DFT-HSE06 gives a (0 0 1)-oriented surface of monoclinic lithium lanthanum iridium oxide (LiLa2IrO6) in P2_1/c, No. 14 (terminated by 2 O, with LiIr beneath, from the bulk band edges) an ionisation energy of 6.84 eV.
DFT-HSE06 gives a (1 1 1)-oriented surface of tetragonal iron trialuminide in P4_2/mnm, No. 136 (terminated by half a layer of Al, with Al beneath, from the bulk band edges) an ionisation energy of 4.59 eV.
DFT-HSE06 predicts that a (0 1 0)-oriented surface of monoclinic C6H4Cl3CsN2O3 in P2_1/m, No. 11 (O-terminated, with H beneath, from the bulk band edges) has an ionisation energy of 6.34 eV.
DFT-HSE06 predicts that a (1 1 0)-oriented surface of orthorhombic BaAl2Si3O4N4 in Cmc2_1, No. 36 (Ba-terminated, with N beneath, from the bulk band edges) has an ionisation energy of 5.44 eV.
DFT-HSE06 gives a (0 1 0)-oriented surface of triclinic La6RhGe2S14 in P1, No. 1 (S-terminated, with S and La beneath, from the bulk band edges) an ionisation energy of 5.24 eV.
DFT-HSE06 predicts that the (210) surface of KPO2F2 in Pnma (ending in F over OF, from the bulk band edges) has an ionisation energy of 8.59 eV.
DFT-HSE06 gives a (11-23)-oriented surface of rhombohedral samarium ferroborate in R32, No. 155 (O-terminated, with 2 O, O and Sm beneath, from the bulk band edges) (remark: 4f levels left out) an ionisation energy of 7.85 eV.
DFT-r2SCAN gives a (1 0 -1)-oriented surface of monoclinic calcium ruthenium oxide (Ca4Ru2O9) in P2_1/c, No. 14 (terminated by 3 O, with CaRu2 beneath, from the bulk band edges) an ionisation energy of 5.10 eV.
DFT-r2SCAN gives a (10-10)-oriented surface of trigonal NaTb(SO4)2·H2O in P3_121, No. 152 (O-terminated, with 3 O beneath, from the bulk band edges) (remark: 4f levels left out) an ionisation energy of 8.05 eV.
DFT-r2SCAN gives a (1 1 2)-oriented surface of tetragonal barium lanthanum iron sulfide (BaLa2FeS5) in I4/mcm, No. 140 (terminated by half a layer of Fe2S2, with S beneath, from the bulk band edges) an ionisation energy of 4.46 eV.
DFT-HSE06 predicts that a (0 1 1)-oriented surface of triclinic silver gold fluoride (AgAuF5) in P-1, No. 2 (F-terminated, with F and AgAuF beneath, from the bulk band edges) has an ionisation energy of 9.34 eV.
DFT-HSE06 gives a (1 1 0)-oriented surface of orthorhombic chromium(II) oxide in Cccm, No. 66 (terminated by half a layer of Cr, with CrO2 beneath, from the bulk band edges) an ionisation energy of 4.65 eV.